{"compound": "Ca₂V₂O₇(101) on a ferroelectric orthorhombic HfO₂(100) substrate, coincidence cell 2", "method": "r2SCAN+rVV10", "ideal work of separation [J/m2]": 1.19, "d_min (film–substrate) [Å]": 1.93, "interface dipole (ID) [eV]": -1.38}
{"compound": "Au(111) on a CoAl(111) substrate", "method": "r2SCAN+rVV10", "ideal work of separation [J/m2]": 3.21, "d_min (film–substrate) [Å]": 2.49, "ΔΦ (Au relative to CoAl) [eV]": 0.739}
{"compound": "Au(111) on a Ti-terminated PbTiO₃(100) (tetragonal perovskite structure) substrate", "method": "r2SCAN+rVV10", "remark": "this method failed a lab check: a work of adhesion's change between two substrates", "ideal work of separation [J/m2]": 0.810, "W_ad (capped at 2γ_metal) [J/m2]": 0.809, "Young's contact angle [deg]": 110}
{"compound": "Fe(111) on a tetragonal HfO₂(101) substrate, coincidence cell 2", "method": "r2SCAN+rVV10", "remark": "this method failed a lab check: work of separation", "ideal work of separation [J/m2]": 1.43}
{"compound": "Nb₂C(100) on a bcc W(100) substrate", "method": "r2SCAN+rVV10", "ideal work of separation [J/m2]": 5.85, "d_min (film–substrate) [Å]": 2.26, "ΔΦ (Nb₂C relative to W) [eV]": -0.914}
{"compound": "LaMg₃(110) on a MgB₂(10-11) substrate", "method": "r2SCAN+rVV10", "ideal work of separation [J/m2]": 2.22, "d_min (film–substrate) [Å]": 2.33, "ΔΦ (LaMg₃ relative to MgB₂) [eV]": -0.0339}
{"compound": "NbB(001) on an Y₂SiO₅(20-1) substrate", "method": "r2SCAN+rVV10", "remark": "this method failed a lab check: work of separation", "ideal work of separation [J/m2]": 1.45}
{"compound": "Fd-3m Gd2Sn2O7(110) on Pnnm CaCl2(010)", "method": "r2SCAN+rVV10", "ideal work of separation [J/m2]": 0.728, "d_min (film–substrate) [Å]": 2.19, "interface dipole (ID) [eV]": -1.33}
{"compound": "Pt(110) on a SrTiO₃(110) substrate, coincidence cell 2", "method": "r2SCAN+rVV10", "remark": "this method failed a lab check: work of separation", "ideal work of separation [J/m2]": 1.67}
{"compound": "MgF₂(110) on a KNO₃(11-20) substrate", "method": "r2SCAN+rVV10", "ideal work of separation [J/m2]": 0.804, "d_min (film–substrate) [Å]": 2.13, "interface dipole (ID) [eV]": 1.66}
{"compound": "Pm-3m CsBr(110) on Fm-3m Xe(110)", "method": "r2SCAN+rVV10", "ideal work of separation [J/m2]": 0.116, "d_min (film–substrate) [Å]": 4.17, "interface dipole (ID) [eV]": 0.170}
{"compound": "RuS₂(100) on a LiCl(100) substrate", "method": "r2SCAN+rVV10", "ideal work of separation [J/m2]": 0.318, "d_min (film–substrate) [Å]": 2.60, "interface dipole (ID) [eV]": 0.645}